compound & space group & system & functional & largest spin moment on one atom [μB] \\
\hline
CrZn intermetallic & P4/nmm & spins parallel & rMS-RPBEl & 0.000 \\
CrPTe3 & C2/m & - & hybrid DFT (HSE06) & 3.363 \\